First-principles data

Na4LiI5 [R-3m]; HSE; energy of formation -1.4 eV/atom
Hf₄AuCdC₂ [P-6m2]; GGA-PBEsol; energy of formation -0.7 eV/atom
ordered TiSe₀.₇₅S₀.₂₅ [C2]; r²SCAN; energy of formation -1.4 eV/atom
Ba₃SnO₄ [Amm2]; SCAN; energy of formation -2.5 eV/atom
MnNbO3 [R-3]; GGA-PBEsol; energy of formation -2.1 eV/atom
Sc₄As₃S [Cmmm]; BEEF-vdW; energy of formation -1.5 eV/atom
KNiRhCl₆ [P-31m]; rev-vdW-DF2; energy of formation -1.0 eV/atom
Ga₄NAsSb₂ [P3m1]; PET-OMat-S (machine-learned potential); energy of formation 0.0 eV/atom
K2NiCoH6 [P-3m1]; MACE-MPA-0 (machine-learned potential); energy of formation -0.3 eV/atom
Nb2SSeTe2 [P3m1], P3m1 order with 10% unlike pairs; PET-OMAD-S (machine-learned potential) (remark: doubtful: it includes the strain energy of another functional's geometry); energy of formation -0.7 eV/atom
Sc₆RuTe₂ [P-62m]; r²SCAN; energy of formation -0.8 eV/atom
V₂Rh [I4/mmm]; RPA@r²SCAN; energy of formation -0.3 eV/atom
HgSnAs [C2]; WC (remark: doubtful: it includes the strain energy of another functional's geometry); energy of formation 0.1 eV/atom
Ga₅B₃N₇As [P3m1]; rVV10; energy of formation -0.3 eV/atom
In3GaP3As [P3m1]; GGA-PBEsol; energy of formation -0.2 eV/atom
ordered ZnS₀.₅Se₀.₅ [Cm], Cm order with 44% unlike pairs; GGA-PBEsol; energy of formation -0.7 eV/atom
BaGa₂GeO₆ [R3], R3 order with 33% unlike pairs; MACE-MPA-0 (machine-learned potential); energy of formation -2.1 eV/atom
HgZn4S2Se3 [R3m]; vdW-DF-cx (remark: doubtful: it includes the strain energy of another functional's geometry); energy of formation -0.6 eV/atom
Cs2Tl3I2Br3 [C2/m]; r²SCAN; energy of formation -1.4 eV/atom
Sn₃Ge₆Si₅ [R3m]; OFR2 (remark: doubtful: it includes the strain energy of another functional's geometry); energy of formation 0.1 eV/atom
NaCu₃Se₂ [R-3m]; r²SCAN; energy of formation -0.4 eV/atom
WSn₂S₆ [C2/m]; PET-OMAD-S (machine-learned potential) (remark: doubtful: it includes the strain energy of another functional's geometry); energy of formation -0.4 eV/atom
CaC₂N₂S₂ [C2/c]; r²SCAN; energy of formation -0.6 eV/atom
SiPdGe [Pnma]; LDA (remark: doubtful: it includes the strain energy of another functional's geometry); energy of formation -0.2 eV/atom